Computed values

[GGA-PBEsol] tungsten disilicide [#139], substitutional Pt impurity at the W site (Pt_W) (remark: not checked against measurements): formation energy above that of the most favorable Pt site, at the W-rich extreme where the formation energy of a native defect falls to zero = 3.86 eV, formation energy above that of the most favorable Pt site, at the Si-rich extreme where the formation energy of a native defect falls to zero = 0.00 eV, formation energy relative to the most stable Pt site, at the midpoint of the chemical potential range = 0.00 eV
[GGA-PBEsol] titanium disilicide [#70], substitutional Pt impurity at the Si site (Pt_Si), with a the shortest axis and c the longest (remark: not checked against measurements): formation energy above that of the most favorable Pt site, at the Ti-rich extreme where the formation energy of a native defect falls to zero = 0.00 eV, formation energy above that of the most favorable Pt site, at the Si-rich extreme where the formation energy of a native defect falls to zero = 3.95 eV, formation energy relative to the most stable Pt site, at the midpoint of the chemical potential range = 1.30 eV
[RPBE] RhSi [Pnma], Pt on Si's site (remark: not checked against measurements): formation energy above that of the most favorable Pt site, at the Rh-rich extreme where the formation energy of a native defect falls to zero = 0.00 eV, formation energy above that of the most favorable Pt site, at the Si-rich extreme where the formation energy of a native defect falls to zero = 5.26 eV, formation energy relative to the most stable Pt site, at the midpoint of the chemical potential range = 2.42 eV
[GGA-PBEsol] Ni2Si [Pnma], Pt on Ni's site, the 4c Ni site whose nearest neighbor is Si at 2.29 Å (remark: not checked against measurements): formation energy above that of the most favorable Pt site, at the Ni-rich extreme where the formation energy of a native defect falls to zero = 0.07 eV, formation energy above that of the most favorable Pt site, at the Si-rich extreme where the formation energy of a native defect falls to zero = 0.07 eV, formation energy relative to the most stable Pt site, at the midpoint of the chemical potential range = 0.07 eV
[RPBE] Mo3Si [Pm-3n], Pt on Si's site (remark: not checked against measurements): formation energy above that of the most favorable Pt site, at the Mo-rich extreme where the formation energy of a native defect falls to zero = 0.00 eV, formation energy above that of the most favorable Pt site, at the Si-rich extreme where the formation energy of a native defect falls to zero = 0.81 eV, formation energy relative to the most stable Pt site, at the midpoint of the chemical potential range = 0.00 eV